Simulation summary

formula & space group & functional & result \\
\hline
Cr1 O6 Sb1 Sn1 & P-31c, trigonal & r²SCAN+U & Vzz at the Sb nucleus 3.61 ×10²¹ V/m²; electric field gradient asymmetry η at the antimony nucleus 0.00; Sb quadrupolar coupling magnitude 47.4 MHz; position of the highest-frequency peak in the antimony NQR spectrum 14.2 MHz; Vzz at the O nucleus -11.0 ×10²¹ V/m²; electric field gradient asymmetry η at the oxygen nucleus 0.70 \\
Co1 I4 K1 Tl1 & P21/m, monoclinic & r²SCAN+U+rVV10 & Vzz at the Co nucleus 1.15 ×10²¹ V/m²; electric field gradient asymmetry η at the cobalt nucleus 0.35; Co quadrupolar coupling magnitude 11.7 MHz; position of the highest-frequency peak in the cobalt NQR spectrum 2.47 MHz \\
As2 C2 Ta1 Ti3 & P3m1, trigonal & DFT-r2SCAN & Vzz at the Ta nucleus -1.52 ×10²¹ V/m²; electric field gradient asymmetry η at the tantalum nucleus 0.00; Ta quadrupolar coupling magnitude 116 MHz; position of the highest-frequency peak in the tantalum NQR spectrum 25.0 MHz \\
Cu2 La2 Ni15 & R-3m, rhombohedral & DFT-r2SCAN & Vzz at the La nucleus 7.02 ×10²¹ V/m²; electric field gradient asymmetry η at the lanthanum nucleus 0.00; La quadrupolar coupling magnitude 35.0 MHz; position of the highest-frequency peak in the lanthanum NQR spectrum 7.50 MHz; Vzz at the Cu nucleus 3.05 ×10²¹ V/m²; electric field gradient asymmetry η at the copper nucleus 0.00 \\
Ca1 O3 Se1 & P21/c, monoclinic & r²SCAN+rVV10 & Vzz at the Ca nucleus 3.43 ×10²¹ V/m²; electric field gradient asymmetry η at the calcium nucleus 0.39; Ca quadrupolar coupling magnitude 3.38 MHz; position of the highest-frequency peak in the calcium NQR spectrum 0.713 MHz; Vzz at the Se nucleus -36.8 ×10²¹ V/m²; electric field gradient asymmetry η at the selenium nucleus 0.12 \\
BaCuScTeSe2 & Cmcm & r²SCAN+rVV10 & Vzz at the Te nucleus -5.53 ×10²¹ V/m²; electric field gradient asymmetry η at the tellurium nucleus 0.23; Vzz at the Se nucleus 6.92 ×10²¹ V/m²; electric field gradient asymmetry η at the selenium nucleus 0.63 \\
Cs2 Mg2 Te3 & C2/m, monoclinic & r²SCAN+rVV10 & Vzz at the Cs nucleus 7.36 ×10²¹ V/m²; electric field gradient asymmetry η at the cesium nucleus 0.67; Cs quadrupolar coupling magnitude 0.611 MHz; position of the highest-frequency peak in the cesium NQR spectrum 0.125 MHz; Vzz at the Mg nucleus -0.50 ×10²¹ V/m²; electric field gradient asymmetry η at the magnesium nucleus 0.74 \\
Ag5 Ga1 & C2/m, monoclinic & DFT-r2SCAN & Vzz at the Ga nucleus -1.16 ×10²¹ V/m²; electric field gradient asymmetry η at the gallium nucleus 0.30; Ga quadrupolar coupling magnitude 4.81 MHz; position of the highest-frequency peak in the gallium NQR spectrum 2.44 MHz \\
Al3 In1 Pd4 & R-3m, rhombohedral & DFT-r2SCAN & Vzz at the In nucleus 0.25 ×10²¹ V/m²; electric field gradient asymmetry η at the indium nucleus 0.00; In quadrupolar coupling magnitude 4.73 MHz; position of the highest-frequency peak in the indium NQR spectrum 0.788 MHz \\
Rh3 Sb1 Zn3 & R-3m, rhombohedral & DFT-r2SCAN & Vzz at the Rh nucleus 2.62 ×10²¹ V/m²; electric field gradient asymmetry η at the rhodium nucleus 0.28; Vzz at the Zn nucleus 6.83 ×10²¹ V/m²; electric field gradient asymmetry η at the zinc nucleus 0.36; Zn quadrupolar coupling magnitude 20.1 MHz; position of the highest-frequency peak in the zinc NQR spectrum 5.89 MHz \\
Bi1 Cl1 Se1 & Pnma, orthorhombic & r²SCAN+rVV10 & Vzz at the Cl nucleus -7.07 ×10²¹ V/m²; electric field gradient asymmetry η at the chlorine nucleus 0.26; Cl quadrupolar coupling magnitude 14.0 MHz; position of the highest-frequency peak in the chlorine NQR spectrum 7.06 MHz \\
Ag1 I3 Rb2 & Pnma, orthorhombic & r²SCAN+rVV10 & Vzz at the Ag nucleus -1.39 ×10²¹ V/m²; electric field gradient asymmetry η at the silver nucleus 0.32 \\
Ba1 O8 P2 Tc1 & C2/m, monoclinic & DFT-r2SCAN & Vzz at the Ba nucleus -11.7 ×10²¹ V/m²; electric field gradient asymmetry η at the barium nucleus 0.11; Ba quadrupolar coupling magnitude 66.7 MHz; position of the highest-frequency peak in the barium NQR spectrum 33.4 MHz; Vzz at the Tc nucleus -4.66 ×10²¹ V/m²; electric field gradient asymmetry η at the technetium nucleus 0.04 \\
Au1 Mg1 Sr1 & Pnma, orthorhombic & DFT-r2SCAN & Vzz at the Sr nucleus 3.30 ×10²¹ V/m²; electric field gradient asymmetry η at the strontium nucleus 0.27; Sr quadrupolar coupling magnitude 24.3 MHz; position of the highest-frequency peak in the strontium NQR spectrum 4.03 MHz; Vzz at the Mg nucleus -0.37 ×10²¹ V/m²; electric field gradient asymmetry η at the magnesium nucleus 0.29 \\
Sm2Zn(SO4)2(TeO3)2 & P-1 & DFT-r2SCAN & Vzz at the S nucleus 1.99 ×10²¹ V/m²; electric field gradient asymmetry η at the sulfur nucleus 0.61; S quadrupolar coupling magnitude 3.33 MHz; position of the highest-frequency peak in the sulfur NQR spectrum 1.77 MHz \\
C5H4CoNO3P & P21/c, monoclinic & r²SCAN+rVV10 & Vzz at the N nucleus -6.30 ×10²¹ V/m²; electric field gradient asymmetry η at the nitrogen nucleus 0.18; N quadrupolar coupling magnitude 3.11 MHz; position of the highest-frequency peak in the nitrogen NQR spectrum 2.47 MHz; Vzz at the Co nucleus -7.41 ×10²¹ V/m²; electric field gradient asymmetry η at the cobalt nucleus 0.63 \\